{"formula": "Pu2HCl3", "sg": "C2/m", "xc": "r2SCAN+U", "worst-axis resistivity scaling figure of merit ρ0 × λ [×10⁻¹⁶ Ω m²]": 286}
{"formula": "Pr2Pd2Pb", "sg": "P4/mbm", "xc": "DFT-r2SCAN", "wavelength of the dip in reflectivity [nm]": 560, "reflectivity at the dip [%]": 45}
{"formula": "LaAgGa", "sg": "C2/m", "xc": "DFT-r2SCAN", "real part of the dielectric function at 633 nm": -1.9, "imaginary dielectric function ε2(633 nm)": 20}
{"formula": "Ac2GeBr2", "sg": "P-3m1", "xc": "r2SCAN with spin–orbit coupling", "magnitude of the valence-band spin splitting [meV]": 0.00, "valence-band linear Rashba/Dresselhaus spin-splitting coefficient [eV Å]": 0.00, "magnitude of the conduction-band spin splitting [meV]": 0.00, "spin-splitting coefficient αCB [eV Å]": 0.00}